{"compound": "Cr1 O4 Rh1", "space_group": "Cmmm", "method": "r2SCAN+U", "μ_Cr [Bohr magnetons]": 1.94, "μ_Rh [Bohr magnetons]": -0.46}
{"compound": "Br6 Cs3 Pu1", "space_group": "P21/c", "method": "r2SCAN+U", "μ_Pu [Bohr magnetons]": 4.81}